Within LDA, D022 Ni3Mo (remark: doubtful: it includes the strain energy of another functional's geometry) is found to have a ΔEf of -0.10 eV atom⁻¹.
Ti3S4Te2 (P-3m1) was studied in r2SCAN+rVV10, where its ΔEf equals -1.35 eV atom⁻¹.
Within LDA, orthorhombic TaScO4 (#65) is found to have a ΔEf of -3.54 eV atom⁻¹.
Within r2SCAN+D3(BJ)-ATM, rhombohedral Al3LuO6 (#146) is found to have a ΔEf of -3.40 eV atom⁻¹.
Within LDA, hexagonal GaTi4O2S (#187) is found to have a ΔEf of -1.94 eV atom⁻¹.
CsKS (P4/nmm) was studied in GGA-PBEsol, where its ΔEf equals -1.07 eV atom⁻¹.
Within r²SCAN, orthorhombic Pb3TeO4I2 (#38) is found to have a ΔEf of -1.19 eV atom⁻¹.
trigonal BiHgCsF6 (#149) was studied in r2SCAN+SOC, where its ΔEf equals -2.25 eV atom⁻¹.
rhombohedral ordered Rb0.5K0.5H (#160) was studied in r²SCAN, where its ΔEf equals -0.25 eV atom⁻¹.
zinc-blende GaN (F-43m) was studied in LDA, where its ΔEf equals -0.71 eV atom⁻¹. Experiment gives GaN (P63mc) a formation enthalpy of -37.7 kcal/mol (standard heat of formation extracted from N2 equilibrium pressure curve, equilibrium N2 pressure).
tetragonal In3Ti (#139) was studied in r²SCAN, where its ΔEf equals -0.13 eV atom⁻¹.
Within SevenNet-l3i5 (machine-learned potential), α2-AlTi3 is found to have a ΔEf of -0.33 eV atom⁻¹. When AlTi3 (P63/mmc) is measured, the formation enthalpy is -23.5 kcal/mol, or -0.255 eV/atom (298 K).
Within GGA-PBEsol, monoclinic LaRbKSbSe4 (#10) is found to have a ΔEf of -1.22 eV atom⁻¹.
Within MACE-MPA-0 (machine-learned potential), orthorhombic Co2WTa3 (#42) is found to have a ΔEf of -0.21 eV atom⁻¹.
Within GGA-PBEsol, tetragonal InZnTi2 (#123) is found to have a ΔEf of -0.22 eV atom⁻¹.
Within PET-OMAD-S (machine-learned potential), orthorhombic ZnPtZr4 (#65) is found to have a ΔEf of -0.45 eV atom⁻¹.
Within r²SCAN, kesterite ZnAg2SiS4 is found to have a ΔEf of -0.63 eV atom⁻¹.
orthorhombic GePb3C3Sn (#38) was studied in GGA-PBEsol, where its ΔEf equals 1.22 eV atom⁻¹.
Within PET-OMat-S (machine-learned potential), TiIrPtAu (Pmmm) is found to have a ΔEf of -0.54 eV atom⁻¹.
orthorhombic Y2LaC3O9F3 (#38) was studied in r²SCAN, where its ΔEf equals -2.91 eV atom⁻¹.
cubic InCuPdTi (#216) was studied in HSE06, where its ΔEf equals -0.47 eV atom⁻¹.
Within r²SCAN, Ge2BiAsTe5 (Cm) is found to have a ΔEf of -0.03 eV atom⁻¹.
rhombohedral IrRbF6 (#166) was studied in SCAN+rVV10 (remark: doubtful), where its ΔEf equals -2.08 eV atom⁻¹.
Within optB88-vdW, monoclinic In2AsAlSb4 (#6) is found to have a ΔEf of 0.01 eV atom⁻¹.